Calculated properties

r2SCAN+rVV10 run on CoAu₃(NH₃)₆(CN)₆·2H₂O in P1̄ finished: mean Bader charge (Co) = 1.31 e, mean Bader charge (Au) = 0.32 e, mean Bader charge (C) = 0.86 e, mean Bader charge (O) = -1.22 e, mean Bader charge (N) = -1.28 e, mean Bader charge (H) = 0.47 e
r2SCAN+rVV10 run on Cs₄MgCl₆ in R3̄c finished: mean Bader charge (Cs) = 0.86 e, mean Bader charge (Mg) = 1.74 e, mean Bader charge (Cl) = -0.86 e
r²SCAN run on CaCo₆P₄ in P6̄m2 finished: mean Bader charge (Ca) = 1.31 e, mean Bader charge (Co) = 0.17 e, mean Bader charge (P) = -0.59 e
r²SCAN run on TiMnCo₂Ir₂In₂ in P4̄m2 finished: mean Bader charge (Ti) = 1.50 e, mean Bader charge (Mn) = 0.76 e, mean Bader charge (Co) = -0.13 e, mean Bader charge (Ir) = -1.54 e, mean Bader charge (In) = 0.54 e
r²SCAN run on magnesium aluminium oxide in R3m finished: mean Bader charge (Mg) = 1.74 e, mean Bader charge (Al) = 2.58 e, mean Bader charge (O) = -1.73 e
r²SCAN run on InTi3N2 in P63/mmc finished: mean Bader charge (In) = -0.85 e, mean Bader charge (Ti) = 1.54 e, mean Bader charge (N) = -1.88 e
r²SCAN run on Fe₅Ir in P4/mmm finished: mean Bader charge (Fe) = 0.18 e, mean Bader charge (Ir) = -0.90 e
r²SCAN run on lithium triniobate in Cm finished: mean Bader charge (Li) = 0.91 e, mean Bader charge (Nb) = 2.86 e, mean Bader charge (O) = -1.19 e
r²SCAN run on Ba₂Ag₂Au in C2/m finished: mean Bader charge (Ba) = 1.24 e, mean Bader charge (Ag) = -0.74 e, mean Bader charge (Au) = -1.00 e
r2SCAN+rVV10 run on Ba₂SnBiSb in Pmmn finished: mean Bader charge (Ba) = 1.24 e, mean Bader charge (Sn) = -0.79 e, mean Bader charge (Bi) = -0.52 e, mean Bader charge (Sb) = -1.17 e
r2SCAN+U+rVV10 run on Cu₂PdF₈ in C2/m finished: mean Bader charge (Cu) = 1.46 e, mean Bader charge (Pd) = 1.91 e, mean Bader charge (F) = -0.61 e
r2SCAN+rVV10 run on C₁₈H₁₄ClNO₂ in P2₁ finished: mean Bader charge (C) = 0.15 e, mean Bader charge (H) = 0.08 e, mean Bader charge (O) = -1.18 e, mean Bader charge (N) = -1.27 e, mean Bader charge (Cl) = -0.27 e
r²SCAN run on Cs₃Cu₈Se₆ in C2/m finished: mean Bader charge (Cs) = 0.77 e, mean Bader charge (Cu) = 0.35 e, mean Bader charge (Se) = -0.84 e
r²SCAN run on Cs₂Pd(NO₃)₄ in P2₁/c finished: mean Bader charge (Cs) = 0.94 e, mean Bader charge (Pd) = 1.02 e, mean Bader charge (N) = 0.89 e, mean Bader charge (O) = -0.54 e
r²SCAN run on TiNbFe₄ in F4̄3m finished: mean Bader charge (Ti) = 1.33 e, mean Bader charge (Nb) = 0.82 e, mean Bader charge (Fe) = -0.54 e
r²SCAN run on TlMoO₂(PO₄) in Fddd finished: mean Bader charge (Tl) = 0.89 e, mean Bader charge (Mo) = 2.83 e, mean Bader charge (P) = 3.88 e, mean Bader charge (O) = -1.27 e